First-principles data

gaseous PtF(acac) (name: (acetylacetonato)fluoroplatinum) was studied in G0W0@ωB97X-D3(BJ)//ωB97X-D3(BJ) (remark: not checked against measurements), where its binding energy of occupied level 19, counted from the highest, with levels of like energy grouped equals 17.0 eV, its binding energy of occupied level 20, counted from the highest, with levels of like energy grouped equals 17.8 eV, its binding energy of occupied level 21, counted from the highest, with levels of like energy grouped equals 18.9 eV, its binding energy of occupied level 22, counted from the highest, with levels of like energy grouped equals 20.1 eV, its binding energy of occupied level 23, counted from the highest, with levels of like energy grouped equals 23.3 eV and its binding energy of occupied level 24, counted from the highest, with levels of like energy grouped equals 24.6 eV.